Calculated properties

1. SnRh$_5$ (space group Cmmm, orthorhombic): LDA (remark: doubtful: it includes the strain energy of another functional's geometry) enthalpy of formation -0.1 eV atom⁻¹
2. Ba$_4$As$_2$S (space group Fd$\bar{3}$m, cubic): HSE06 enthalpy of formation -1.5 eV atom⁻¹
3. Pb2Si7Ge (space group Cm): r²SCAN enthalpy of formation 0.2 eV atom⁻¹
4. Ta2W3S10 (space group Cm), sheet, 1 layer: HSE06+D3(BJ) (remark: doubtful: it includes the strain energy of another functional's geometry) enthalpy of formation -0.9 eV atom⁻¹
5. LaAu4Ag2 (space group I4/mmm): MS-PBEl (remark: doubtful: it includes the strain energy of another functional's geometry) enthalpy of formation -0.5 eV atom⁻¹
6. Sn$_6$Au$_2$NiPd (space group P2$_1$/c, monoclinic): PBEsol enthalpy of formation -0.2 eV atom⁻¹
7. Ca2RhGeSn (space group C2/m): PET-MAD-S 1.6 (machine-learned potential) enthalpy of formation -0.8 eV atom⁻¹
8. AlSiCN (space group P3m1, trigonal): r²SCAN enthalpy of formation -1.0 eV atom⁻¹
9. BeSiP$_2$ (space group I$\bar{4}$2d, tetragonal): GAM enthalpy of formation -0.1 eV atom⁻¹
10. TaNbTe8 (space group P422): PBEsol enthalpy of formation -0.3 eV atom⁻¹
11. BaGa (space group P63/mmc): PBEsol enthalpy of formation -0.3 eV atom⁻¹
12. alpha-tungsten diphosphide: r²SCAN enthalpy of formation -0.4 eV atom⁻¹
13. Ru$_2$ZrBa$_3$O$_9$ (space group P6$_3$/mmc, hexagonal): HSE06 enthalpy of formation -2.3 eV atom⁻¹
14. Hg$_5$CdSe$_6$ (space group P31m, trigonal): HSE06 enthalpy of formation -0.4 eV atom⁻¹
15. NiScMg (space group P$\bar{6}$2m, hexagonal): optPBE-vdW enthalpy of formation -0.3 eV atom⁻¹
16. Cu$_6$NiSc$_2$ (space group C2/m, monoclinic): r²SCAN enthalpy of formation -0.2 eV atom⁻¹
17. PbSnZn$_2$As$_2$Sb$_2$ (space group C2, monoclinic): r²SCAN enthalpy of formation -0.1 eV atom⁻¹
18. SnSi$_3$Ge$_4$C$_8$ (space group Fmm2, orthorhombic): LDA (remark: doubtful: it includes the strain energy of another functional's geometry) enthalpy of formation 0.2 eV atom⁻¹
19. In6AlGaSe6S2 (space group P1): r²SCAN+D3(BJ) enthalpy of formation -0.7 eV atom⁻¹
20. NiTa$_2$Ge (space group P2$_1$/m, monoclinic): PBEsol enthalpy of formation -0.4 eV atom⁻¹
21. Hf3Mn2Pd (space group P4/mmm): HSE06 (remark: doubtful: it includes the strain energy of another functional's geometry) enthalpy of formation 0.0 eV atom⁻¹
22. KNa2CrO4 (space group I-42m): r²SCAN enthalpy of formation -2.0 eV atom⁻¹
23. Mg4SiGeO8 (space group F-43m): r²SCAN enthalpy of formation -2.8 eV atom⁻¹
24. NiPdF$_2$ (space group R$\bar{3}$m, rhombohedral): BLYP (remark: doubtful: it includes the strain energy of another functional's geometry) enthalpy of formation -1.0 eV atom⁻¹